First-principles data

With r2SCAN, we obtain for NiCuAl2 (Fm-3m) a density of states N(E) averaged over approximately E_F ± 0.2 eV of 0.215 states/eV per atom and an average band velocity magnitude at E_F of 10.88 10⁵ m/s.

With PBEsol, we obtain for Sr2AuIn3 (Cm) a density of states N(E) averaged over approximately E_F ± 0.4 eV of 0.473 states/eV per atom.